RPBE run on Cl at the Cu Σ3 (112)[11̄0] symmetric tilt GB (fcc), solute concentration at the boundary of 1 atom/0.63 nm² (remark: the same calculation in r2SCAN missed its lab check) finished: segregation energy at the preferred site with respect to the substitutional position in bulk Cu (negative = exothermic) = -0.55 eV